First-principles data

At the PET-OMat-S (machine-learned potential) level, NbTaSi [I4/mmm, tetragonal] shows a volume of 16.9 Å³/atom. At the rVV10 level, Ga4Se3S [P63mc, hexagonal] shows a volume of 24.9 Å³/atom. According to PET-MAD-S 1.6 (machine-learned potential), AgScS2 [I-42d, tetragonal] has a volume of 24.2 Å³/atom. According to DFT-PBEsol, Cd3Hg2Se5 [R3m, rhombohedral] has a volume of 28.4 Å³/atom.